DFT results

## monoclinic AuAl in P2₁/m, No. 11, rearranged defect that replaces one Al with Cl, β = 92°
RPBE + defect scattering theory results
remark: not checked against measurements; less reliable, as a host atom has left its site; another form has nearly the same energy
Δρ_0,avg/c in the dilute limit: 29.1 μΩ cm per at.%

## tetragonal MoSi₂ in I4/mmm, No. 139, boron–vacancy complex (Bᵢ–V_{Mo}), in a hole beside the vacant site
PBEsol + defect scattering theory results
remark: not checked against measurements; only the initial slope, as a whole at.% may add far less
Δρ_0,avg/c in the dilute limit: 382 μΩ cm per at.%

## Os2Al3 in I4/mmm, N at a vacancy of Os near Os on Al's site, replacing one 2a Al atom
r²SCAN + defect scattering theory results
remark: not checked against measurements; spin-orbit coupling would change it; it's magnetic in only some functionals
Δρ_0,avg/c in the dilute limit: 114 μΩ cm per at.%
specific residual resistivity along the a axis (dilute limit): 60.5 μΩ cm per at.%
out-of-plane (c-axis) residual resistivity per at.%, dilute limit: 220 μΩ cm per at.%

## orthorhombic YSi in Cmcm, No. 63, nitrogen–vacancy complex (Nᵢ–V_{Y}), in a hole beside the vacant site
PBEsol + defect scattering theory results
remark: not checked against measurements; probably only metastable against splitting into two defects
Δρ_0,avg/c in the dilute limit: 78.3 μΩ cm per at.%

## tetragonal Al₄Ca in I4/mmm, No. 139, oxygen–vacancy complex (Oᵢ–V_{Ca})
r²SCAN + defect scattering theory results
remark: not checked against measurements
Δρ_0,avg/c in the dilute limit: 39.4 μΩ cm per at.%
specific residual resistivity along the a axis (dilute limit): 23.5 μΩ cm per at.%
out-of-plane (c-axis) residual resistivity per at.%, dilute limit: 71.3 μΩ cm per at.%

## orthorhombic HfSi₂ in Cmcm, No. 63, nitrogen–vacancy complex (Nᵢ–V_{Si}), vacant Si 4c position whose closest neighbor is Si, 2.39 Å away
PBEsol + defect scattering theory results
remark: not checked against measurements
Δρ_0,avg/c in the dilute limit: 57.7 μΩ cm per at.%

## Al2La in Fd-3m, interstitial N next to a vacancy of La
RPBE + defect scattering theory results
remark: not checked against measurements
dilute-limit defect resistivity per at.%: 54.1 μΩ cm per at.%

## monoclinic CuAl in C2/m, No. 12, nitrogen–vacancy complex (Nᵢ–V_{Al}), V_Al(4i) whose nearest neighbor is Cu at 2.50 Å, β = 125°
r²SCAN + defect scattering theory results
remark: not checked against measurements; only metastable, as the same atoms are lower as a pair
Δρ_0,avg/c in the dilute limit: 29.9 μΩ cm per at.%
specific residual resistivity along the a axis (dilute limit): 37.4 μΩ cm per at.%
specific residual resistivity along the b axis (dilute limit): 26.4 μΩ cm per at.%
out-of-plane (c-axis) residual resistivity per at.%, dilute limit: 25.0 μΩ cm per at.%

## Ta2Si in I4/mcm, added Ta atom, having taken the site of one Si, which it pushed off
RPBE + defect scattering theory results
remark: not checked against measurements; less reliable, as a host atom has left its site; spin-orbit coupling would change it
Δρ_0,avg/c in the dilute limit: 79.8 μΩ cm per at.%

## cubic OsSi in Pm3̄m, No. 221, nitrogen–vacancy complex (Nᵢ–V_{Si})
LAK + defect scattering theory results
remark: not checked against measurements; spin-orbit coupling would change it
dilute-limit defect resistivity per at.%: 18.5 μΩ cm per at.%

## Ru2Al3 in I4/mmm, O at a vacancy of Ru near Ru on Al's site, replacing one 2a Al atom
RPBE + defect scattering theory results
remark: not checked against measurements
Δρ_0,avg/c in the dilute limit: 89.8 μΩ cm per at.%

## orthorhombic ZrSi in Cmcm, No. 63, nitrogen–vacancy complex (Nᵢ–V_{Zr})
RPBE + defect scattering theory results
remark: not checked against measurements
Δρ_0,avg/c in the dilute limit: 74.9 μΩ cm per at.%

## tetragonal W₅Si₃ in I4/mcm, No. 140, nitrogen–vacancy complex (Nᵢ–V_{W}), vacancy on the 16k W site, in a hole beside the vacant site
RPBE + defect scattering theory results
remark: not checked against measurements; spin-orbit coupling would change it
Δρ_0,avg/c in the dilute limit: 61.2 μΩ cm per at.%

## Cu2Al3 in P-3m1, Cl at a vacancy of Cu near Cu on Al's site, replacing one 2d Al atom
RPBE + defect scattering theory results
remark: not checked against measurements
Δρ_0,avg/c in the dilute limit: 25.7 μΩ cm per at.%

## cubic NiSi₂ in Fm3̄m, No. 225, one added atom of aluminum, kick-out configuration on an Si site
RPBE + defect scattering theory results
remark: not checked against measurements; the real crystal may never be dilute in its defects; less reliable, as a host atom has left its site
dilute-limit defect resistivity per at.%: 21.9 μΩ cm per at.%

## cubic Ta in Im3̄m, No. 229, oxygen–vacancy complex (Oᵢ–V_{Ta})
PBEsol + defect scattering theory results
dilute-limit defect resistivity per at.%: 7.54 μΩ cm per at.%

## orthorhombic ScSi in Cmcm, No. 63, carbon–vacancy complex (Cᵢ–V_{Sc})
r²SCAN + defect scattering theory results
remark: not checked against measurements; only metastable, as the same atoms are lower as a pair; another form has nearly the same energy
Δρ_0,avg/c in the dilute limit: 73.9 μΩ cm per at.%
specific residual resistivity along the a axis (dilute limit): 122 μΩ cm per at.%
specific residual resistivity along the b axis (dilute limit): 82.0 μΩ cm per at.%
out-of-plane (c-axis) residual resistivity per at.%, dilute limit: 18.2 μΩ cm per at.%

## hexagonal VSi₂ in P6₂22, No. 180, hydrogen–vacancy complex (Hᵢ–v_{V})
PBEsol + defect scattering theory results
remark: not checked against measurements; only the initial slope, as a whole at.% may add far less
Δρ_0,avg/c in the dilute limit: 60.6 μΩ cm per at.%